{"formula": "Si diffusion along the (11-23)[1-100] symmetric tilt grain boundary in hcp Ru", "xc": "DFT-PBEsol", "remark": "the same calculation in r2SCAN missed its lab check", "segregation energy from its most stable site in bulk Ru (negative if bound) [eV]": -1.06}